At the HSE06+D3(BJ) level, a nanosheet of KOsOCl4 (space group No. 12) (1 monolayer) shows a work function of 7.2 eV.
At the HSE06 level, a neutral iron-on-lanthanum antisite in LiLa2FeO6 (space group No. 148) (40-atom supercell, elemental reference states) (remark: not the ground state; doubtful: it includes the strain energy of another functional's geometry) shows a formation energy of 6.9 eV.
According to HSE06, Li6TaBiO8 (space group Fmm2) has a mean distance from Ta to its 6 nearest neighbours of 2.023 Å.
According to PBEsol, Cs2PdH2 (space group Pnnm) has a mean electron effective mass of 0.80 m_e.
According to r2SCAN, a germanium-for-aluminum substitution in PdNi4AlP (space group No. 123) (substitution level 1/4) has a substitution energy of 1.3 eV.
At the HSE12s level, a silicon-for-antimony substitution in Hf2Sb (space group No. 139) (substitution level 1/16) shows a density of states within about 0.4 eV of the Fermi level of 0.568 states/eV per atom.
At the PBEsol level, the (11-20) surface of Nb2CuC (space group P63/mmc) (6.2 Å film) shows a calculated band gap of 0.0 eV.
At the LDA level, Cu2GaAl3 (space group No. 115) (remark: doubtful) shows a density of states within about 0.4 eV of the Fermi level of 0.310 states/eV per atom.
According to r2SCAN, a neutral missing calcium atom in a sheet of Ca2MnBr6 (supercell of 27 atoms) has an electron affinity of 6.6 eV.
According to rev-vdW-DF2, the (0001) Mg2ScPd2 surface (space group No. 164) (11.0-Å-thick slab) (remark: doubtful) has a work function of 3.4 eV.
According to PBEsol, Hf2CrMn3 (space group No. 166) has a lattice constant a of 4.960 Å, a lattice constant c of 11.65 Å, a density of 11.51 g/cm³, a mean distance to the nearest neighbour of 2.546 Å and a mean distance from Hf to its 16 nearest neighbours of 2.901 Å.
According to PET-OMAD-S (machine-learned potential), a neutral barium-on-calcium antisite in Ba2SrCa (space group No. 99) (32-atom supercell, elemental reference states) has a formation energy of 0.0 eV.
According to r2SCAN, SrMg4O5 (space group No. 12) has a mean electron effective mass of 0.39 m_e.
At the PBEsol level, the (100) InBi3Te4 surface (space group No. 139) (16.0-Å-thick slab) shows a surface energy of 0.3 J/m2.
According to HSE06, the (110) surface of TaIrGe (space group F-43m) (8.4 Å film) has an ionization energy of 4.5 eV.
According to HSE06, a neutral missing vanadium atom in VCrB2 (space group No. 38) (28-atom supercell, elemental reference states) (remark: doubtful: it includes the strain energy of another functional's geometry) has a formation energy of 4.1 eV.